Simulation summary

## hexagonal FeMn₃Zr₂ [#194]
DFT (r2SCAN) results
largest atomic moment: 3.19 μB
magnetisation: 0.52 T
size of the spin polarisation at Fermi level: 1 %
lead of parallel spins over the best other order: -41 meV per magnetic atom

## hexagonal C₂MoV [#194]
DFT (r2SCAN) results
largest atomic moment: 0.63 μB
magnetisation: 0.00 T
size of the spin polarisation at Fermi level: 0.0 %
lead of parallel spins over the best other order: -13 meV per magnetic atom

## monoclinic Fe₂MgSc₃Si₄ [#8]
DFT (r2SCAN) results
largest atomic moment: 1.86 μB
magnetisation: 0.01 T
size of the spin polarisation at Fermi level: 2 %
lead of parallel spins over the best other order: -52 meV per magnetic atom

## tetragonal Co₂SnTa [#139]
DFT (PBE) results
largest atomic moment: 0.75 μB
magnetisation: 0.28 T
size of the spin polarisation at Fermi level: 28 %
lead of parallel spins over the best other order: 18 meV per magnetic atom

## SrEu(CO3)2 [R-3]
r²SCAN+rVV10 results
remark: the magnetic order is undecided
largest atomic moment: 6.75 μB
magnetisation: 0.58 T
lead of parallel spins over the best other order: 0.0 meV per magnetic atom

## monoclinic Fe₂O₃ [#15]
r²SCAN+U+rVV10 results
largest atomic moment: 3.91 μB
magnetisation: 0.00 T
lead of parallel spins over the best other order: -266 meV per magnetic atom
measured: Fe2O3 (α, corundum, R-3c): ordered moment = 5 μB (for Fe, approximate, neutron diffraction); Fe2O3 (γ): saturation magnetisation = 0.524 T (298 K)

## monoclinic Fe₃O₄ [#8]
r²SCAN+U results
largest atomic moment: 3.93 μB
magnetisation: 0.62 T
measured: Fe3O4 (Fd-3m): ordered moment = 3.82 μB (for Fe, A site, polarized neutron diffraction); Fe3O4 (inverse spinel, Fd-3m): saturation magnetisation = 0.603 T (saturation)

## rhombohedral Ba₆Fe₃Ge₅Te₅ [#166]
DFT (PBE) results
largest atomic moment: 1.89 μB
magnetisation: 0.11 T
size of the spin polarisation at Fermi level: 4 %
lead of parallel spins over the best other order: 0.0 meV per magnetic atom